Task: estimate the DFT (r2SCAN) result for Na substituting for La in delafossite LaCuO<sub>2</sub> (1 in every 8 substituted).
Answer: energy of substitution 7.38 eV

Q: What does DFT (r2SCAN) give for a (11-20) slab of CoPt<sub>2</sub>Ni<sub>2</sub> (space group R3m) (film thickness 9.2 Å)?
A: The E<sub>vac</sub> − E<sub>F</sub> is 4.73 eV.

Q: What does DFT (PBEsol) give for a (110) slab of Ti<sub>2</sub>FePt (space group P4/mmm) (film thickness 6.0 Å)?
A: The N(E) within ~0.2 eV of E<sub>F</sub> is 0.791 states/eV per atom.

Q: What does DFT (r2SCAN) give for Rb<sub>2</sub>TiF<sub>5</sub> (space group Immm)?
A: The cell volume per atom is 18.7 Å^3/atom.